Computed values

We ran HSE06 on a Si DB with three O nearest neighbours near the interface of SiO2/4H-SiC, polar faces (4.6 Å into the amorphous SiO2 from interface 1, the Si face, (0001), of 4H-SiC against SiO2, total charge 0, reaction: Si-H + H2S → Si-SH + H2) (remark: one path at one site in one model; an end point may not be fully relaxed; the path dips below its end; the products have a lower arrangement; not checked against measurements) and found that its product-state energy referenced to the isolated neutral passivated defect and gaseous H2S is 0.30 eV.